At the HSE level, the SrRhTeO6(10-10) surface (space group P312) (terminated by a half layer of SrO2, with Rh beneath, from the bulk band edges) shows an electron affinity of 4.40 eV. At the HSE level, the B_C-C_i complex in 4H-SiC (remark: B_C–C_i(+3) has rearranged away from the named sites) shows a binding energy (positive if they attract) (Fermi level at the valence band's top) of 5.29 eV. At the r²SCAN+rVV10 level, CsPbPuS3 (space group P21/m) shows a sizes of spin moments (with spin-orbit coupling, Pu) of 4.55 μB and a net spin moment (with spin-orbit coupling) of 4.84 μB per formula unit. At the r²SCAN+rVV10 level, Tl3TcF7 (space group Cm) shows an energy above hull of 35 meV/atom, a cohesive energy of 4.04 eV/atom, a density of 6.77 g/cm³ and a formation energy with spin-orbit coupling of -2.176 eV/atom.